## reaction MoH* → Mo* + H* on Mo/N-terminated β-Mo2N(001)
RPBE//rev-vdW-DF2 results
Ea from the adsorbed reactant: 0.41 eV

## the reaction SiBr3N(CH3)2* → SiBr2N(CH3)2* + Br* on Si-terminated hexagonal MoSi2(10-11)
RPBE//rev-vdW-DF2 results
remark: the saddle is mainly another motion than the bond's breaking; the reactant is unbound in this method, so this means little
Ea from the adsorbed reactant: 0.96 eV

## the reaction SiF4* → SiF3* + F* on Ni-terminated δ-Ni2Si(100) (axes b < a < c)
RPBE//rev-vdW-DF2 results
remark: the reactant is unbound in this method, so this means little
Ea from the adsorbed reactant: 1.12 eV

## surface reaction Si(CH₃)(OC(CH₃)(CHC(CH₃)(O)))(ads) → SiOC(CH₃)(CHC(CH₃)(O))(ads) + CH₃(ads) on Ni(111)
r2SCAN+rVV10//rev-vdW-DF2 results
remark: the same calculation in rev-vdW-DF2 missed its lab check
Ea from the adsorbed reactant: 1.59 eV